crystal; case; theory; remark; photon energy of the 5th of 5 absorption maxima at the oxygen K edge [eV]
amorphous indium zinc oxide with an atomic In:Zn ratio of 1:5; "O atom (neighbours Zn at 1.97 Å (which has 4 O), Zn at 1.98 Å (5 O), Zn at 2.07 Å (4 O), In at 2.16 Å (5 O); 2.86 Å from the defect) at an O vacancy (charge +2; the missing O was bonded to 2 In and 2 Zn; nearest metals In at 1.8 Å, Zn at 2.2 Å, Zn at 2.5 Å, In at 2.9 Å and Zn at 3.2 Å), smeared by 1 eV, energy axis anchored to the peak position measured for ZnO"; r2SCAN with a full core hole; "such values missed their lab check; a learned potential made the glass"; 544.9
amorphous In-Ga-Zn oxide (In:Ga:Zn = 3:1:2); "O atom (neighbours Zn at 1.93 Å (which has 4 O), Zn at 2.11 Å (4 O), In at 2.18 Å (5 O), In at 2.33 Å (5 O); 2.49 Å from the defect) at an O vacancy (charge +2; the missing O was bonded to 1 In and 3 Zn; nearest metals Zn at 2.2 Å, In at 2.3 Å, Zn at 2.5 Å, Zn at 2.5 Å and Zn at 3.4 Å), 1 eV broadening, energy scale calibrated to ZnO's measured peak"; r2SCAN with a full core hole; "such values missed their lab check; a learned potential made the glass"; 545.5
amorphous In-Ga-Zn oxide (In:Ga:Zn = 1:1:2); "O atom (neighbours Ga at 1.83 Å (which has 4 O), Zn at 1.89 Å (3 O), In at 2.11 Å (5 O); 3.67 Å from the defect) at an O vacancy (charge +2; the missing O was bonded to 1 In and 2 Zn; nearest metals Zn at 2.0 Å, Zn at 2.4 Å, In at 2.7 Å, Ga at 3.1 Å and Ga at 3.5 Å), 1 eV broadening, energy scale calibrated to ZnO's measured peak"; r2SCAN with half a core hole; "such values missed their lab check; a learned potential made the glass"; 547.2
amorphous Ga-Zn oxide (Ga:Zn = 5:1); O atom (neighbours Ga at 1.84 Å (which has 4 O), Ga at 1.93 Å (5 O), Zn at 1.97 Å (4 O)), defect-free, quenched sample 4, 1 eV broadening, energy scale calibrated to ZnO's measured peak; LAK with a full core hole on r2SCAN geometries; "such values missed their lab check; a learned potential made the glass"; 545.3
a-In–Ga–Zn–O with cation ratio In:Ga:Zn = 5:1:6; "O atom (neighbours Ga at 2.07 Å (which has 4 O), In at 2.16 Å (4 O), In at 2.18 Å (5 O), Zn at 2.18 Å (5 O); 2.15 Å from the defect) at an O vacancy (charge 0; the missing O was bonded to 2 In and 1 Ga; nearest metals In at 1.6 Å, Ga at 1.7 Å, In at 2.4 Å, Zn at 3.3 Å and In at 3.6 Å), smeared by 1 eV, energy axis anchored to the peak position measured for ZnO"; r2SCAN with half a core hole; "such values missed their lab check; a learned potential made the glass; it may ionize in a larger cell"; 545.9
amorphous indium zinc oxide with an atomic In:Zn ratio of 1:2; O atom (neighbours Zn at 1.91 Å (which has 4 O), Zn at 2.01 Å (5 O), Zn at 2.06 Å (4 O), In at 2.12 Å (6 O)), sample 7, generated by quenching, no defect introduced, smeared by 1 eV, energy axis anchored to the peak position measured for ZnO; LAK with a full core hole on r2SCAN geometries; "such values missed their lab check; a learned potential made the glass"; 546.9